First-principles data

Q: What does GGA-PBEsol give for the band of the O-H stretch of OH bonded to Hf (the 2nd highest in wavenumber of 3 such; one mode per cell) at the reacting site before the step Hf-O-H* + SiMe3(NMe2) → Hf-O-SiMe3* + HNMe2 (earlier: HfCl4 binds at O-H and loses Cl as HCl, then H2O replaces the grafted group's Cl with OH, releasing HCl (three times)) on α-cristobalite SiO2(101) with 4.9 single silanols per nm² (1.6 nm² cell) (remark: such values missed their lab check in r2SCAN+rVV10)?
A: The harmonic wavenumber is 3752 cm-1.